Crystal  Symmetry  Case  measured  Method  Remark  Result
trigonal tin platinum sulfide (SnPtS4)  P-3m1  -  -  PET-OMAD-S+D3(BJ) (machine-learned potential)  doubtful: it relaxed to a cell whose proportions differ from the given one's by over 8%  C44 29.44 GPa; ν (Hill average) 0.274
InAlTe3  R-3  -  -  PET-OMAD-S (machine-learned potential)  -  C44 7.90 GPa; ν (Hill average) 0.389; longitudinal sound speed in the polycrystalline material 3.356 km/s; speed of sound (shear waves, polycrystal) 1.431 km/s; Debye characteristic temperature from elastic data 156.6 K
rock-salt cadmium telluride  Fm-3m  on the lattice of HgTe  unstrained CdTe (F-43m): Poisson's ratio 0.4; unstrained CdTe (zincblende, F-43m): longitudinal speed of sound 3.4 km/s (300 K), transverse speed of sound 1.7 km/s (300 K), Debye temperature 160 K (calorimetric, low-temperature limit)  DFT (PBEsol)  -  C44 15.05 GPa; ν (Hill average) 0.333; longitudinal sound speed in the polycrystalline material 3.386 km/s; speed of sound (shear waves, polycrystal) 1.694 km/s; Debye characteristic temperature from elastic data 188.2 K
rhombohedral Ag-Cu-Co-Bi compound AgCu3Co2Bi2  R3m  -  -  MACE-MPA-0 (machine-learned potential)  -  C44 15.14 GPa
rhombohedral tantalum niobium tungsten phosphide (TaNb2WP4)  R3m  -  -  PET-OMAD-S (machine-learned potential)  -  C44 108.0 GPa
tetragonal Pt-Fe-Co-Ni compound PtFeCo3Ni3  P4mm  -  -  MACE-MPA-0 (machine-learned potential)  -  C44 130.8 GPa; ν (Hill average) 0.291; longitudinal sound speed in the polycrystalline material 5.584 km/s; speed of sound (shear waves, polycrystal) 3.030 km/s; Debye characteristic temperature from elastic data 442.3 K
trigonal Co-Ag-Cu compound Co5Ag6Cu  P3m1  -  -  MACE-MPA-0 (machine-learned potential)  -  C44 28.08 GPa; ν (Hill average) 0.342; longitudinal sound speed in the polycrystalline material 4.232 km/s; speed of sound (shear waves, polycrystal) 2.072 km/s; Debye characteristic temperature from elastic data 282.1 K
rhombohedral copper indium diselenide  R3m  -  -  PET-OMat-S (machine-learned potential)  -  C44 14.26 GPa
trigonal C6 Si5 Sn1  P3m1  -  -  PET-MAD-S 1.6 (machine-learned potential)  -  C44 125.1 GPa; ν (Hill average) 0.194; Vickers hardness (empirical model) 22.82 GPa; longitudinal sound speed in the polycrystalline material 9.904 km/s; speed of sound (shear waves, polycrystal) 6.103 km/s; Debye characteristic temperature from elastic data 893.5 K
InGaAl2O6  R3  -  -  SevenNet-l3i5 (machine-learned potential)  -  C44 76.99 GPa; ν (Hill average) 0.296; longitudinal sound speed in the polycrystalline material 7.575 km/s; speed of sound (shear waves, polycrystal) 4.077 km/s; Debye characteristic temperature from elastic data 626.9 K
aluminum  -  -  C44 28.2 GPa (fcc, 298 K), Poisson's ratio 0.34 (pure, soft), longitudinal speed of sound 6.26 km/s (polycrystal, 293 K), transverse speed of sound 3100 m/s, or 3.1 km/s (fcc, 293 K), Debye temperature 394 K (fcc)  RPBE  -  C44 39.89 GPa; ν (Hill average) 0.311; longitudinal sound speed in the polycrystalline material 6.982 km/s; speed of sound (shear waves, polycrystal) 3.655 km/s; Debye characteristic temperature from elastic data 479.5 K
rhombohedral As2 Ga5 N1 P2  R3m  -  -  PET-OMAD-S (machine-learned potential)  -  C44 37.35 GPa
trigonal C3 Mo1 N3 Nb5  P3m1  -  -  SevenNet-l3i5 (machine-learned potential)  -  C44 102.1 GPa; ν (Hill average) 0.329; longitudinal sound speed in the polycrystalline material 7.230 km/s; speed of sound (shear waves, polycrystal) 3.649 km/s; Debye characteristic temperature from elastic data 547.6 K
rhombohedral cerium praseodymium hydride (CePrH4)  R-3m  -  -  PET-OMat-S (machine-learned potential)  -  C44 29.07 GPa
ZnTiCSe  R3m  on the lattice of ZnTiCS  -  SevenNet-l3i5 (machine-learned potential)  -  C44 5.30 GPa
CoPtCuNi  P4mm  -  -  PET-OMat-S (machine-learned potential)  -  C44 118.6 GPa; ν (Hill average) 0.302; longitudinal sound speed in the polycrystalline material 4.868 km/s; speed of sound (shear waves, polycrystal) 2.592 km/s; Debye characteristic temperature from elastic data 372.6 K
trigonal indium gallium aluminum phosphide (InGa3Al2P6)  P3m1  -  -  PET-OMAD-S (machine-learned potential)  -  C44 33.40 GPa; ν (Hill average) 0.281; Vickers hardness (empirical model) 5.950 GPa; longitudinal sound speed in the polycrystalline material 5.908 km/s; speed of sound (shear waves, polycrystal) 3.263 km/s; Debye characteristic temperature from elastic data 391.9 K
Sc5InN6  P-3m1  -  -  PET-OMAD-S (machine-learned potential)  -  C44 115.4 GPa; ν (Hill average) 0.222; longitudinal sound speed in the polycrystalline material 8.524 km/s; speed of sound (shear waves, polycrystal) 5.094 km/s; Debye characteristic temperature from elastic data 746.2 K
tetragonal potassium bismuth hafnium oxide (KBiHf2O6)  P4/mmm  -  -  MACE-MPA-0 (machine-learned potential)  -  C44 39.80 GPa; ν (Hill average) 0.328; longitudinal sound speed in the polycrystalline material 5.532 km/s; speed of sound (shear waves, polycrystal) 2.796 km/s; Debye characteristic temperature from elastic data 386.6 K
PbMg4S5  I4/mmm  -  -  PET-MAD-S 1.6 (machine-learned potential)  -  C44 40.49 GPa; ν (Hill average) 0.248; longitudinal sound speed in the polycrystalline material 5.793 km/s; speed of sound (shear waves, polycrystal) 3.355 km/s; Debye characteristic temperature from elastic data 409.2 K
MgSnAs2  R3m  -  -  SevenNet-0 (machine-learned potential)  -  C44 9.32 GPa; ν (Hill average) 0.354; longitudinal sound speed in the polycrystalline material 3.666 km/s; speed of sound (shear waves, polycrystal) 1.741 km/s; Debye characteristic temperature from elastic data 190.0 K
Cd3SSeTe  P3m1  -  -  PET-OMat-S (machine-learned potential)  -  C44 12.21 GPa; ν (Hill average) 0.346; longitudinal sound speed in the polycrystalline material 3.446 km/s; speed of sound (shear waves, polycrystal) 1.671 km/s; Debye characteristic temperature from elastic data 178.6 K
rhombohedral Hg1 Se1 Te1 Zn1  R3m  -  -  RPBE  doubtful  C44 11.36 GPa; ν (Hill average) 0.334; longitudinal sound speed in the polycrystalline material 3.029 km/s; speed of sound (shear waves, polycrystal) 1.512 km/s; Debye characteristic temperature from elastic data 159.3 K
cubic Au-Zn compound Au3Zn  Pm-3m  -  -  DFT (PBEsol)  -  C44 31.04 GPa; ν (Hill average) 0.434; longitudinal sound speed in the polycrystalline material 3.354 km/s; speed of sound (shear waves, polycrystal) 1.147 km/s; Debye characteristic temperature from elastic data 153.3 K